Calculated properties

HSE predicts that the (110) SnAu surface (Pm-3m, cubic) (9.9 Å thick) has a near-Fermi-level density of states (DOS, window half-width ≈ 0.2 eV) of 0.332 states/eV per atom.
GAM predicts that the (010) Au$_3$In$_2$Bi surface (Cmcm, orthorhombic) (3.8 Å thick) has a near-Fermi-level density of states (DOS, window half-width ≈ 0.2 eV) of 0.492 states/eV per atom.
HSE predicts that the (010) MgSc$_5$N$_6$ surface (C2/m, monoclinic) (4.7 Å thick) has a near-Fermi-level density of states (DOS, window half-width ≈ 0.2 eV) of 0.304 states/eV per atom.
vdW-DF gives Au5Zn4Ge (P4/mmm) a near-Fermi-level density of states (DOS, window half-width ≈ 0.2 eV) of 0.230 states/eV per atom.
GGA-PBEsol predicts that V$_4$W (R-3m, rhombohedral) has a near-Fermi-level density of states (DOS, window half-width ≈ 0.2 eV) of 1.415 states/eV per atom, a G$_H$ of 55.19 GPa, a Young's modulus (Voigt–Reuss–Hill average) of 152.8 GPa, an elastic constant C$_{11}$ of 288.4 GPa, an elastic constant C$_{12}$ of 181.0 GPa and an elastic constant C$_{13}$ of 188.3 GPa.
GGA-PBEsol predicts that a slab model of the (110) surface of NbAu$_2$Ag (thickness ≈ 8 Å) has a near-Fermi-level density of states (DOS, window half-width ≈ 0.2 eV) of 0.847 states/eV per atom.
r²SCAN predicts that the (11-20) TiTaNb$_2$C$_3$ surface (R3m, rhombohedral) (4.7 Å thick) has a near-Fermi-level density of states (DOS, window half-width ≈ 0.2 eV) of 0.596 states/eV per atom.
GGA-PBEsol gives the (101) La$_2$Sb surface (P4/nmm, tetragonal) (12.3 Å thick) (remark: doubtful) a near-Fermi-level density of states (DOS, window half-width ≈ 0.2 eV) of 1.361 states/eV per atom.
WC predicts that the (110) MoRh$_4$ surface (I4/m, tetragonal) (12.8 Å thick) has a near-Fermi-level density of states (DOS, window half-width ≈ 0.2 eV) of 1.222 states/eV per atom.
HSE predicts that the (311) beta-wolfram surface (5.9 Å thick) has a near-Fermi-level density of states (DOS, window half-width ≈ 0.2 eV) of 0.641 states/eV per atom.
GGA-PBEsol predicts that a (100) film of Ir4Al (about 9 Å thick ({310} on the underlying cubic axes), with Cu for the outermost Ir) has a near-Fermi-level density of states (DOS, window half-width ≈ 0.2 eV) of 0.837 states/eV per atom.
PBEsol+SOC predicts that the (110) surface of Zr2FeIn (P4/mmm) (6.7 Å film) has a near-Fermi-level density of states (DOS, window half-width ≈ 0.2 eV) of 1.002 states/eV per atom and a magnitude of the largest atomic orbital magnetic moment of 0.015 μB.
GGA-PBEsol gives the (10-11) surface of Al (R-3m) (12.2 Å film) a near-Fermi-level density of states (DOS, window half-width ≈ 0.2 eV) of 0.437 states/eV per atom.
AM05 predicts that MnAg3Se4 (I-42m) has a near-Fermi-level density of states (DOS, window half-width ≈ 0.2 eV) of 0.579 states/eV per atom, a spin polarization P close to the Fermi level of 55.54 % and a largest local magnetic moment (spin contribution) of 2.976 μB.
r²SCAN+D3(BJ)-ATM predicts that the (110) ZnAl$_3$ surface (P4/mmm, tetragonal) (4.0 Å thick) (remark: doubtful) has a near-Fermi-level density of states (DOS, window half-width ≈ 0.2 eV) of 0.393 states/eV per atom.
HSE gives the (100) surface of YRh2B2C (I4/mmm) (3.7 Å film) a near-Fermi-level density of states (DOS, window half-width ≈ 0.2 eV) of 0.248 states/eV per atom.
GGA-PBEsol predicts that a (10-11) film of Co2PtNi2 (about 9 Å thick (on the ordered crystal's own axes), with Fe for the outermost Co) has a near-Fermi-level density of states (DOS, window half-width ≈ 0.2 eV) of 1.303 states/eV per atom, a spin polarization P close to the Fermi level of -71.57 % and a largest local magnetic moment (spin contribution) of 2.979 μB.
r²SCAN+D3(BJ) predicts that Y$_2$PdAs$_2$ (P6$_3$mc, hexagonal) has a near-Fermi-level density of states (DOS, window half-width ≈ 0.2 eV) of 0.164 states/eV per atom.
v2-sregTM predicts that the (100) Nb$_2$Ti$_3$C$_5$ surface (C2/m, monoclinic) (4.4 Å thick) has a near-Fermi-level density of states (DOS, window half-width ≈ 0.2 eV) of 0.636 states/eV per atom.
HISS+SOC gives the (10-10) Ti$_2$RuAl$_3$ surface (P6$_3$/mmc, hexagonal) (4.4 Å thick) a near-Fermi-level density of states (DOS, window half-width ≈ 0.2 eV) of 0.549 states/eV per atom.
HISS predicts that the (101) La$_3$Ti$_2$N$_6$ surface (I4/mmm, tetragonal) (11.6 Å thick) has a near-Fermi-level density of states (DOS, window half-width ≈ 0.2 eV) of 0.256 states/eV per atom.
LDA predicts that the (11-20) Au$_2$GeSb surface (R-3m, rhombohedral) (5.9 Å thick) has a near-Fermi-level density of states (DOS, window half-width ≈ 0.2 eV) of 0.573 states/eV per atom.
TM gives Ba$_3$Au$_2$Ge$_4$ (C2/m, monoclinic) a near-Fermi-level density of states (DOS, window half-width ≈ 0.2 eV) of 0.567 states/eV per atom.
r²SCAN gives a slab model of the (010) surface of TaPt$_2$Si$_3$ (thickness t ≈ 9 Å (ordered-cell indices)) a near-Fermi-level density of states (DOS, window half-width ≈ 0.2 eV) of 0.377 states/eV per atom.
LDA (VWN) gives a 2D sheet of LuHCl (R-3m, rhombohedral) (2-layer slab) a near-Fermi-level density of states (DOS, window half-width ≈ 0.2 eV) of 0.145 states/eV per atom.
GGA-PBEsol gives the (101) SrLa$_3$Zn$_2$ surface (P4/mmm, tetragonal) (14.5 Å thick) a near-Fermi-level density of states (DOS, window half-width ≈ 0.2 eV) of 1.345 states/eV per atom.
r²SCAN+D3(BJ)-ATM+SOC predicts that the (100) BaAu$_2$Ga$_2$ surface (I4/mmm, tetragonal) (9.1 Å thick) has a near-Fermi-level density of states (DOS, window half-width ≈ 0.2 eV) of 0.628 states/eV per atom.
GGA-PBEsol gives cubic CaAuBi a near-Fermi-level density of states (DOS, window half-width ≈ 0.2 eV) of 0.124 states/eV per atom.